Calculated properties

| crystal | symmetry | theory | nearest neighbours (Rh–B) [Å] | nearest neighbours (Ru–B) [Å] | nearest neighbours (Hf–Ru) [Å] |
|---|---|---|---|---|---|
| HfRu2RhB | P4/mmm | r2SCAN | 2.02 | 2.05 | 2.88 |